Simulation summary

[AM05] orthorhombic Ga1 In1 Ti1 Zn1 (space group Pmmm, no. 47): N(E) within ~0.2 eV of EF = 0.312 states/eV per atom, average vF = 6.367 10⁵ m/s
[TPSS] cubic Cu3 Sn1 (space group Pm-3m, no. 221): N(E) within ~0.2 eV of EF = 0.280 states/eV per atom, average vF = 11.02 10⁵ m/s